Relaxed structures from a DFT study of Sn on Si's site at the C core of the Frank partial of vacancy type in SiC (P63mc)

They can include metastable forms and reference structures, such as a clean host or a free molecule. Learned potentials proposed many of the starting structures, and made any amorphous part.

The defect in the dipole's cell (C360Si359Sn, charge +1, net moment 1 μB), relaxed in r2SCAN:
720
Lattice="15.9459 -19.0004 0.0069 16.0182 19.0004 0.1043 0 0 12.3107" pbc="T T T"
C 17.709 -11.62 0.039
C 15.939 -9.071 0.035
C 14.213 -6.497 0.034
Si 5.332 3.051 0.025
C 5.337 4.963 0.043
Si 21.255 -10.86 0.064
C 21.253 -8.98 0.063
Si 19.474 -8.421 0.056
Si 24.8 -8.037 0.07
C 19.488 -6.538 0.069
Si 15.996 -5.931 0.057
Si 21.243 -5.859 0.076
C 16.052 -4.062 0.083
C 21.262 -3.995 0.091
Si 12.585 -3.359 0.064
Si 17.813 -3.436 0.096
C 17.894 -1.564 0.132
C 12.737 -1.531 0.132
Si 16.158 -0.938 0.13
Si 21.367 -0.91 0.144
C 8.97 2.852 0.117
C 14.289 3.404 0.132
C 19.487 3.424 0.144
Si 10.732 3.741 0.126
Si 21.242 3.992 0.141
Si 16.03 4.056 0.132
C 10.68 5.597 0.106
Si 7.101 5.775 0.078
C 16.005 5.929 0.113
C 21.268 5.853 0.105
Si 12.455 6.371 0.107
Si 17.766 6.573 0.109
C 7.12 7.671 0.073
C 12.465 8.249 0.092
C 17.766 8.466 0.09
Si 10.659 8.683 0.085
Si 15.989 9.078 0.089
C 10.663 10.562 0.069
Si 11.037 -0.903 0.154
C 11.057 0.892 0.204
C 16.132 0.928 0.158
Si 14.397 1.544 0.155
Si 19.541 1.554 0.205
C 21.275 0.918 0.293
Si 9.259 1.012 0.258
Sn 6.27 0.343 1.216
C 8.043 -3.362 1.34
Si 7.997 -5.258 1.43
C 25.251 0.465 1.354
C 16.75 -16.743 1.525
C 13.22 -14.037 1.522
Si 15.016 -13.482 1.542
C 9.726 -11.105 1.52
Si 13.281 -10.827 1.544
C 7.947 -8.397 1.493
Si 11.523 -8.164 1.53
C 11.542 -6.286 1.533
C 6.18 -5.673 1.481
C 2.606 -2.917 1.476
Si 4.424 -2.322 1.463
Si 24.232 -1.102 1.542
C 4.271 -0.404 1.482
Si 0.732 0.331 1.495
Si 27.171 0.532 1.498
Si 2.621 2.904 1.539
C 18.595 -14.176 1.567
Si 20.373 -13.463 1.594
C 15.037 -11.567 1.559
C 20.388 -11.552 1.602
Si 18.595 -10.974 1.584
C 18.598 -9.082 1.59
C 13.272 -8.938 1.552
C 23.926 -8.742 1.609
Si 16.831 -8.451 1.58
Si 22.121 -8.294 1.605
C 16.855 -6.565 1.595
C 22.123 -6.43 1.613
Si 18.619 -5.931 1.61
Si 13.36 -5.847 1.571
Si 23.87 -5.707 1.605
C 18.661 -4.061 1.631
C 13.429 -3.999 1.602
C 23.849 -3.887 1.601
Si 15.21 -3.425 1.624
Si 20.408 -3.4 1.637
Si 9.87 -3.075 1.556
Si 25.501 -2.975 1.598
C 29.103 -2.936 1.582
C 30.857 -0.305 1.582
C 6.306 2.537 1.559
C 27.351 2.521 1.581
Si 29.169 3.029 1.604
Si 8.035 3.36 1.635
Si 23.868 3.801 1.581
C 8.028 5.245 1.626
C 23.924 5.646 1.592
C 13.366 5.835 1.65
Si 25.745 6 1.609
Si 9.775 6.107 1.64
Si 15.123 6.535 1.649
Si 20.41 6.51 1.641
C 9.796 7.984 1.627
Si 7.98 8.384 1.614
C 15.121 8.421 1.632
C 20.414 8.393 1.621
Si 23.99 8.715 1.606
Si 13.328 8.939 1.628
Si 18.654 9.081 1.625
C 13.319 10.838 1.612
C 18.643 10.981 1.611
Si 11.511 11.297 1.607
Si 22.207 11.412 1.604
Si 16.856 11.631 1.61
C 11.496 13.212 1.596
C 16.837 13.551 1.595
Si 13.216 14.085 1.591
Si 18.632 14.167 1.592
Si 14.957 16.754 1.581
C 15.311 -1.56 1.664
C 20.503 -1.541 1.675
C 10.068 -1.247 1.724
Si 13.591 -0.929 1.672
Si 18.747 -0.935 1.677
C 13.583 0.915 1.698
C 18.699 0.929 1.731
Si 11.85 1.495 1.722
Si 16.964 1.562 1.701
C 11.674 3.308 1.67
C 16.891 3.438 1.675
C 22.083 3.362 1.685
Si 13.41 3.985 1.669
Si 18.637 4.058 1.678
C 18.635 5.934 1.652
C 8.864 -0.267 1.907
Si 22.163 1.518 1.872
C 7.586 -0.797 2.362
Si 24.469 1.277 2.838
Si 7.253 -2.6 2.877
C 14.02 -16.689 3.039
Si 8.857 -7.873 3.029
C 8.858 -5.982 2.993
Si 5.33 -4.947 3.02
C 5.376 -2.979 2.991
C 1.667 -0.316 3.038
Si 3.485 0.323 3.042
Si 15.846 -16.088 3.062
C 15.897 -14.165 3.081
Si 17.691 -13.538 3.103
Si 12.37 -13.299 3.061
C 17.709 -11.623 3.117
C 12.379 -11.388 3.078
Si 15.935 -10.964 3.103
Si 21.257 -10.863 3.144
Si 10.634 -10.58 3.062
C 15.94 -9.072 3.112
C 21.254 -8.982 3.141
C 10.608 -8.693 3.064
Si 14.184 -8.373 3.097
Si 19.475 -8.423 3.134
Si 24.8 -8.037 3.148
C 14.213 -6.497 3.111
C 19.488 -6.539 3.147
C 24.803 -6.168 3.144
Si 15.996 -5.932 3.134
Si 10.689 -5.608 3.07
Si 26.523 -5.269 3.142
C 10.757 -3.75 3.099
Si 12.591 -3.363 3.144
Si 22.998 -3.313 3.138
C 26.494 -3.34 3.136
Si 28.152 -2.335 3.116
C 23.161 -1.418 3.112
C 28.043 -0.27 3.063
Si 29.932 0.357 3.112
C 3.555 2.26 3.073
Si 5.346 2.996 3.106
C 24.686 3.094 3.101
Si 26.53 3.324 3.127
C 5.353 4.927 3.132
C 26.591 5.245 3.147
Si 23.067 6.327 3.141
C 23.072 8.2 3.144
C 10.664 10.562 3.148
C 21.307 10.848 3.145
Si 14.175 11.551 3.148
Si 19.543 11.591 3.147
C 14.147 13.492 3.133
C 19.539 13.516 3.132
Si 15.927 14.187 3.132
C 15.894 16.118 3.122
Si 17.714 16.752 3.124
Si 21.243 -5.859 3.154
C 16.053 -4.063 3.161
C 21.261 -3.995 3.169
Si 17.813 -3.436 3.174
C 17.895 -1.564 3.21
C 12.76 -1.537 3.215
Si 11.07 -0.906 3.241
Si 16.16 -0.939 3.208
Si 21.366 -0.91 3.222
C 16.135 0.927 3.237
Si 14.403 1.544 3.235
C 8.972 2.841 3.185
C 14.29 3.403 3.211
C 19.486 3.424 3.222
Si 10.736 3.74 3.203
Si 21.241 3.992 3.219
Si 16.03 4.056 3.211
C 10.681 5.596 3.183
Si 7.105 5.766 3.16
C 16.005 5.929 3.191
C 21.268 5.853 3.182
Si 12.456 6.371 3.186
Si 17.767 6.573 3.188
C 7.121 7.665 3.153
C 12.466 8.248 3.171
C 17.766 8.467 3.169
Si 10.659 8.682 3.164
Si 21.319 8.956 3.156
Si 15.99 9.078 3.168
C 15.974 10.981 3.153
C 11.075 0.892 3.27
Si 19.54 1.553 3.283
C 21.274 0.918 3.371
Si 9.277 1.007 3.366
C 8.059 -3.404 4.441
C 25.251 0.465 4.432
Si 8.006 -5.279 4.522
Si 4.476 -2.294 4.541
C 16.758 -16.743 4.6
C 18.598 -14.181 4.643
C 13.22 -14.037 4.599
Si 15.016 -13.482 4.619
C 15.036 -11.567 4.636
C 9.726 -11.105 4.598
Si 13.282 -10.827 4.622
C 13.273 -8.939 4.63
C 7.948 -8.399 4.571
Si 11.524 -8.167 4.608
C 11.545 -6.291 4.613
Si 13.361 -5.849 4.65
C 6.183 -5.677 4.561
Si 9.872 -3.068 4.631
C 2.638 -2.885 4.553
Si 24.232 -1.102 4.62
C 4.436 -0.325 4.58
Si 0.749 0.333 4.573
Si 6.169 0.404 4.643
Si 27.171 0.532 4.575
C 6.299 2.347 4.646
Si 2.631 2.9 4.616
Si 20.379 -13.477 4.672
C 20.39 -11.561 4.678
Si 18.597 -10.978 4.661
C 18.599 -9.084 4.668
C 23.926 -8.744 4.687
Si 16.832 -8.452 4.657
Si 22.121 -8.295 4.683
C 16.855 -6.565 4.673
C 22.124 -6.43 4.69
Si 18.619 -5.932 4.688
Si 23.87 -5.707 4.683
C 18.66 -4.061 4.71
C 13.433 -4.001 4.682
C 23.849 -3.887 4.678
Si 15.212 -3.426 4.703
Si 20.408 -3.4 4.715
Si 25.5 -2.975 4.676
C 29.105 -2.934 4.66
C 15.318 -1.562 4.745
C 30.867 -0.303 4.658
C 27.351 2.521 4.659
Si 29.169 3.029 4.681
Si 8.03 3.308 4.72
Si 23.868 3.801 4.659
Si 13.409 3.984 4.748
C 8.017 5.211 4.704
C 23.924 5.646 4.67
C 13.366 5.834 4.728
C 18.635 5.934 4.73
Si 25.745 5.999 4.687
Si 9.772 6.094 4.718
Si 15.122 6.535 4.727
Si 20.41 6.511 4.719
C 9.794 7.976 4.704
Si 7.98 8.381 4.692
C 15.121 8.421 4.71
C 20.415 8.394 4.7
Si 23.99 8.714 4.684
Si 13.328 8.939 4.707
Si 18.654 9.082 4.704
C 13.319 10.838 4.69
C 18.645 10.983 4.69
Si 11.512 11.298 4.685
Si 22.207 11.41 4.682
Si 16.861 11.637 4.688
C 11.498 13.212 4.674
C 16.848 13.562 4.673
Si 13.217 14.087 4.669
Si 18.648 14.183 4.67
Si 14.962 16.757 4.659
C 20.503 -1.541 4.754
C 10.049 -1.229 4.781
Si 13.6 -0.931 4.754
Si 18.746 -0.935 4.756
C 13.585 0.914 4.777
C 18.699 0.929 4.811
Si 11.851 1.493 4.803
Si 16.964 1.561 4.781
C 11.673 3.306 4.75
C 16.891 3.438 4.753
C 22.083 3.362 4.763
Si 18.637 4.057 4.756
C 8.857 -0.165 4.915
Si 22.163 1.518 4.95
C 7.495 -0.698 5.168
Si 7.245 -2.527 5.902
Si 24.469 1.277 5.915
C 14.021 -16.689 6.114
Si 15.847 -16.087 6.137
Si 12.37 -13.299 6.139
Si 10.635 -10.581 6.14
C 10.609 -8.695 6.143
Si 8.859 -7.879 6.11
C 8.864 -5.995 6.076
Si 10.69 -5.607 6.147
Si 5.337 -4.935 6.097
C 5.385 -2.963 6.068
C 1.688 -0.31 6.111
C 28.043 -0.27 6.138
Si 3.514 0.337 6.144
C 15.897 -14.164 6.157
Si 17.691 -13.539 6.179
C 17.709 -11.624 6.193
C 12.38 -11.389 6.156
Si 15.935 -10.964 6.18
Si 21.259 -10.866 6.217
C 15.94 -9.072 6.19
C 21.255 -8.984 6.218
Si 14.184 -8.373 6.176
Si 19.475 -8.424 6.211
Si 24.801 -8.038 6.225
C 14.213 -6.497 6.191
C 19.489 -6.54 6.225
C 24.803 -6.168 6.221
Si 15.996 -5.932 6.213
Si 21.243 -5.859 6.231
Si 26.523 -5.268 6.219
C 16.052 -4.063 6.241
C 21.261 -3.995 6.247
C 10.758 -3.747 6.173
Si 12.591 -3.362 6.221
Si 22.997 -3.313 6.216
C 26.494 -3.34 6.213
Si 28.152 -2.334 6.192
C 23.161 -1.418 6.189
Si 29.933 0.358 6.185
C 3.555 2.265 6.16
Si 5.354 2.965 6.206
C 24.686 3.094 6.178
Si 26.531 3.324 6.204
C 5.357 4.906 6.202
C 26.591 5.245 6.225
Si 7.105 5.755 6.236
Si 23.067 6.328 6.219
C 7.121 7.658 6.228
C 12.464 8.247 6.248
C 23.072 8.201 6.223
C 17.766 8.467 6.246
Si 10.658 8.679 6.241
Si 21.32 8.956 6.235
Si 15.99 9.079 6.245
C 10.663 10.56 6.225
C 21.307 10.848 6.224
C 15.976 10.984 6.229
Si 14.176 11.552 6.225
Si 19.546 11.596 6.225
C 14.15 13.494 6.21
C 19.546 13.524 6.211
Si 15.932 14.192 6.21
C 15.902 16.123 6.198
Si 17.725 16.76 6.2
Si 17.813 -3.436 6.253
C 17.894 -1.564 6.29
C 12.753 -1.536 6.288
Si 11.059 -0.905 6.307
Si 16.158 -0.939 6.29
Si 21.366 -0.91 6.3
C 11.066 0.891 6.346
C 16.132 0.927 6.318
Si 14.397 1.543 6.317
C 8.964 2.832 6.272
C 14.288 3.402 6.291
C 19.486 3.424 6.3
Si 10.728 3.733 6.285
Si 21.242 3.992 6.297
Si 16.029 4.055 6.289
C 10.678 5.591 6.262
C 16.005 5.928 6.269
C 21.268 5.853 6.26
Si 12.453 6.369 6.264
Si 17.766 6.574 6.265
C 21.275 0.918 6.449
Si 9.257 0.987 6.41
Si 19.54 1.553 6.361
C 8.06 -3.391 7.488
C 25.251 0.465 7.508
C 6.184 -5.672 7.638
Si 8.005 -5.271 7.587
C 2.635 -2.884 7.631
Si 4.469 -2.276 7.621
Si 0.741 0.334 7.642
C 16.753 -16.741 7.676
C 18.596 -14.177 7.719
C 13.221 -14.037 7.676
Si 15.016 -13.482 7.696
Si 20.377 -13.474 7.741
C 15.036 -11.567 7.713
C 20.39 -11.56 7.749
C 9.726 -11.105 7.676
Si 18.597 -10.978 7.736
Si 13.281 -10.827 7.699
C 18.599 -9.084 7.745
C 13.272 -8.938 7.708
Si 16.832 -8.452 7.735
C 7.948 -8.399 7.651
Si 11.523 -8.164 7.687
C 11.542 -6.286 7.693
Si 13.359 -5.847 7.729
Si 9.873 -3.067 7.704
C 29.105 -2.934 7.736
Si 24.232 -1.102 7.697
C 4.409 -0.323 7.687
C 30.863 -0.303 7.729
Si 27.171 0.532 7.651
C 27.351 2.521 7.736
Si 2.624 2.905 7.697
Si 23.868 3.801 7.736
C 23.924 5.646 7.748
Si 13.217 14.087 7.745
Si 18.648 14.186 7.748
Si 14.961 16.757 7.733
C 23.926 -8.745 7.763
Si 22.121 -8.295 7.759
C 16.855 -6.566 7.751
C 22.124 -6.43 7.767
Si 18.619 -5.932 7.765
Si 23.87 -5.707 7.76
C 18.66 -4.061 7.787
C 13.428 -3.998 7.763
C 23.849 -3.888 7.756
Si 15.208 -3.425 7.783
Si 20.408 -3.4 7.793
Si 25.5 -2.975 7.753
C 15.306 -1.56 7.825
C 20.503 -1.541 7.832
Si 13.583 -0.93 7.835
Si 18.747 -0.935 7.834
C 6.292 2.392 7.753
Si 29.169 3.029 7.758
Si 8.017 3.312 7.802
C 11.667 3.302 7.831
C 16.891 3.438 7.831
C 22.084 3.362 7.841
Si 13.404 3.982 7.826
Si 18.637 4.058 7.834
C 8.017 5.216 7.783
C 13.363 5.832 7.806
C 18.635 5.934 7.807
Si 25.745 5.999 7.765
Si 9.769 6.094 7.796
Si 15.121 6.534 7.804
Si 20.41 6.511 7.797
C 9.793 7.976 7.782
Si 7.98 8.38 7.768
C 15.12 8.42 7.787
C 20.414 8.394 7.777
Si 23.99 8.715 7.763
Si 13.327 8.938 7.784
Si 18.654 9.083 7.781
C 13.319 10.838 7.766
C 18.646 10.985 7.766
Si 11.512 11.297 7.761
Si 22.207 11.413 7.76
Si 16.861 11.638 7.765
C 11.497 13.212 7.751
C 16.848 13.563 7.751
C 10.051 -1.234 7.853
C 8.841 -0.193 7.94
C 13.572 0.914 7.859
C 18.699 0.929 7.888
Si 11.831 1.487 7.882
Si 16.964 1.562 7.859
Si 22.164 1.518 8.027
C 7.495 -0.75 8.151
Si 6.099 0.472 8.153
Si 7.241 -2.547 8.948
Si 24.47 1.277 8.993
C 5.377 -2.962 9.143
C 14.019 -16.689 9.191
Si 15.844 -16.087 9.214
C 15.896 -14.164 9.235
Si 12.371 -13.299 9.216
C 12.379 -11.388 9.234
Si 10.634 -10.579 9.217
C 10.607 -8.692 9.22
Si 8.856 -7.871 9.188
C 8.856 -5.978 9.155
Si 10.685 -5.6 9.228
Si 5.332 -4.934 9.174
C 1.642 -0.314 9.186
C 28.041 -0.27 9.215
Si 3.445 0.325 9.215
C 3.54 2.27 9.239
Si 17.69 -13.536 9.257
C 17.709 -11.621 9.271
Si 15.935 -10.963 9.257
Si 21.257 -10.862 9.293
C 15.939 -9.071 9.268
C 21.254 -8.981 9.294
Si 14.184 -8.372 9.253
Si 19.474 -8.423 9.289
Si 24.8 -8.037 9.302
C 14.213 -6.497 9.268
C 19.489 -6.539 9.302
C 24.803 -6.168 9.298
Si 15.996 -5.931 9.29
Si 21.243 -5.859 9.308
Si 26.523 -5.269 9.296
C 16.052 -4.062 9.318
C 21.262 -3.995 9.324
C 10.746 -3.737 9.258
Si 12.582 -3.358 9.302
Si 17.812 -3.436 9.33
Si 22.998 -3.313 9.293
C 26.493 -3.341 9.29
Si 28.151 -2.335 9.269
C 23.162 -1.418 9.267
Si 29.928 0.357 9.261
Si 5.338 3.023 9.281
C 24.687 3.094 9.256
Si 26.531 3.324 9.282
C 5.343 4.944 9.283
C 26.591 5.245 9.303
C 10.676 5.591 9.34
Si 7.102 5.765 9.313
C 16.005 5.928 9.346
C 21.268 5.853 9.338
Si 23.067 6.328 9.297
Si 12.451 6.368 9.341
Si 17.766 6.574 9.342
C 7.12 7.665 9.306
C 12.464 8.247 9.325
C 23.072 8.2 9.301
C 17.766 8.467 9.323
Si 10.658 8.68 9.318
Si 21.319 8.957 9.312
Si 15.989 9.079 9.322
C 10.663 10.56 9.302
C 21.307 10.85 9.301
C 15.975 10.983 9.306
Si 14.175 11.551 9.302
Si 19.544 11.595 9.302
C 14.147 13.492 9.287
C 19.542 13.523 9.288
Si 15.928 14.189 9.287
C 15.893 16.118 9.274
Si 17.711 16.757 9.276
C 17.893 -1.564 9.366
C 12.729 -1.53 9.374
Si 11.023 -0.906 9.397
Si 16.156 -0.938 9.366
Si 21.367 -0.91 9.377
C 11.029 0.888 9.43
C 16.13 0.928 9.394
Si 14.395 1.544 9.392
Si 19.541 1.554 9.438
C 8.955 2.834 9.35
C 14.288 3.403 9.367
C 19.487 3.424 9.377
Si 10.72 3.732 9.362
Si 21.242 3.992 9.374
Si 16.029 4.055 9.366
C 21.275 0.918 9.526
Si 9.212 0.978 9.489
Si 6.064 0.457 10.538
C 8.032 -3.351 10.574
C 25.251 0.464 10.587
C 7.946 -8.397 10.728
C 6.178 -5.671 10.716
Si 7.993 -5.251 10.668
C 2.62 -2.893 10.706
Si 4.445 -2.281 10.697
Si 0.717 0.332 10.722
Si 27.171 0.532 10.73
C 16.746 -16.742 10.756
C 18.593 -14.173 10.798
C 13.221 -14.037 10.754
Si 15.016 -13.482 10.774
Si 20.367 -13.451 10.82
C 15.037 -11.567 10.791
C 20.385 -11.544 10.828
C 9.726 -11.105 10.753
Si 18.593 -10.971 10.815
Si 13.281 -10.826 10.777
C 18.597 -9.08 10.823
C 13.272 -8.937 10.785
C 23.926 -8.742 10.841
Si 16.83 -8.45 10.812
Si 22.12 -8.295 10.837
Si 11.523 -8.164 10.764
C 16.855 -6.564 10.828
C 22.123 -6.43 10.845
C 11.542 -6.286 10.768
Si 18.619 -5.931 10.842
Si 13.359 -5.847 10.805
Si 23.87 -5.707 10.838
C 13.428 -3.998 10.837
C 23.849 -3.888 10.833
Si 9.848 -3.05 10.79
Si 25.501 -2.976 10.831
C 29.101 -2.936 10.814
Si 24.232 -1.102 10.775
C 4.337 -0.333 10.758
C 30.848 -0.305 10.808
C 6.264 2.427 10.831
C 27.351 2.521 10.814
Si 2.619 2.906 10.776
Si 29.169 3.028 10.836
Si 23.868 3.801 10.814
C 23.924 5.646 10.825
Si 25.745 6 10.843
Si 7.98 8.384 10.845
Si 23.99 8.715 10.84
C 13.319 10.838 10.843
C 18.644 10.982 10.843
Si 11.511 11.297 10.839
Si 22.206 11.414 10.837
Si 16.859 11.635 10.842
C 11.496 13.211 10.828
C 16.843 13.558 10.828
Si 13.215 14.085 10.823
Si 18.64 14.18 10.824
Si 14.955 16.754 10.811
C 18.661 -4.061 10.864
Si 15.208 -3.425 10.858
Si 20.408 -3.4 10.87
C 15.307 -1.559 10.899
C 20.503 -1.541 10.909
Si 13.585 -0.929 10.907
Si 18.747 -0.935 10.91
C 13.569 0.916 10.931
Si 16.964 1.562 10.934
Si 8.006 3.318 10.876
C 11.668 3.304 10.904
C 16.891 3.438 10.908
C 22.084 3.362 10.918
Si 13.406 3.982 10.901
Si 18.638 4.058 10.911
C 8.015 5.222 10.861
C 13.364 5.833 10.882
C 18.635 5.934 10.885
Si 9.769 6.097 10.873
Si 15.121 6.534 10.881
Si 20.41 6.511 10.874
C 9.793 7.979 10.86
C 15.12 8.42 10.864
C 20.414 8.394 10.854
Si 13.327 8.938 10.861
Si 18.654 9.081 10.858
C 9.983 -1.212 10.958
C 18.7 0.929 10.965
Si 11.828 1.489 10.953
C 8.768 -0.125 11.109
Si 22.164 1.518 11.105
C 7.328 -0.61 11.469
Si 7.194 -2.524 12.043
Si 24.47 1.277 12.071
C 8.856 -5.977 12.226
C 5.351 -2.979 12.223
C 14.018 -16.69 12.271
Si 15.843 -16.088 12.294
C 15.896 -14.164 12.314
Si 17.69 -13.535 12.336
Si 12.371 -13.299 12.294
C 12.379 -11.388 12.311
Si 15.935 -10.963 12.336
Si 10.634 -10.579 12.295
C 10.606 -8.691 12.297
Si 14.184 -8.372 12.33
Si 8.856 -7.87 12.263
Si 10.685 -5.602 12.3
Si 5.323 -4.943 12.251
C 10.749 -3.739 12.326
Si 28.151 -2.336 12.348
C 23.162 -1.418 12.345
C 1.624 -0.318 12.259
C 28.04 -0.271 12.296
Si 3.424 0.315 12.275
Si 29.927 0.357 12.343
C 3.541 2.267 12.319
C 24.687 3.094 12.334
C 24.803 -6.168 12.376
Si 26.523 -5.269 12.374
Si 22.998 -3.313 12.371
C 26.493 -3.341 12.368
Si 26.531 3.324 12.36
C 26.591 5.245 12.38
Si 23.067 6.328 12.374
C 23.072 8.2 12.378
Si 21.319 8.957 12.389
C 21.306 10.849 12.378
C 15.974 10.98 12.383
Si 14.174 11.55 12.38
Si 19.541 11.591 12.379
C 14.145 13.49 12.365
C 19.535 13.515 12.365
Si 15.924 14.184 12.365
C 15.887 16.114 12.352
Si 17.702 16.75 12.354
